DFT results

[r2SCAN meta-GGA] Sn4Ga2Mn6Tm (space group P6/mmm, #191) (remark: 4f moments left out): net magnetic moment μ = 0.0 Bohr magnetons per atom
[r2SCAN meta-GGA] MnPd7 (space group Fm-3m): net magnetic moment μ = 0.8 Bohr magnetons per atom